| Formula | Space group | System | Theory | Remark | Result |
|---|---|---|---|---|---|
| Cu3Au-type SnPd3 | - | (001)-plane biaxial strain: +1.2% | r²SCAN+SOC | - | theoretical band gap 0.00 eV |
| BiCdNa | F-43m | - | MACE-MPA-0 (machine-learned potential) | - | bulk modulus 26 GPa |
| BaCa2ZnO4 | Cmmm | - | PBEsol+U | - | hole mass (harmonic mean over directions) 0.857 m_e |
| ZnLa2SrO5 | I4/mcm | - | HSE06 | - | theoretical band gap 4.81 eV |
| Sc3Na2CsSe6 | Cm | - | AM05 | doubtful | mean electron effective mass 0.79 electron masses |
| ReSSe | F-43m | - | LAK | - | mean electron effective mass 0.42 electron masses |
| CuCdY | I4mm | - | PET-OMAD-S (machine-learned potential) | - | shear modulus (Hill average) 22.62 GPa; Young's modulus (Hill average) 61.24 GPa; elastic constant C11 88.10 GPa; elastic constant C12 51.91 GPa; elastic constant C13 67.41 GPa; elastic constant C33 80.76 GPa |
| sulphur dioxide | Aea2 | under 1 GPa | rVV10 | - | lowest optical phonon at the zone centre (negative if imaginary) 80.82 cm⁻¹ |
| Rb4OCl2 | I4/mmm | - | WC | doubtful: it includes the strain energy of another functional's geometry | formation energy -1.53 eV per atom |
| Zn3Cd3S4Se2 | P3m1 | - | PET-MAD-S 1.6 (machine-learned potential) | - | elastic constant C44 17.86 GPa; Poisson's ratio (Hill average) 0.345; longitudinal speed of sound in a polycrystal 4.316 km/s; transverse speed of sound in a polycrystal 2.100 km/s; elastic Debye temperature 245.3 K |
| MoZn3O6 | R3 | (0001)-plane biaxial strain: -1% | PET-MAD-S 1.6 (machine-learned potential) | - | volume 10.6 Å³ per atom |
| lanthanum monoxide | Fddd | - | optPBE-vdW | - | density of states within about 0.4 eV of the Fermi level 0.505 states/eV per atom |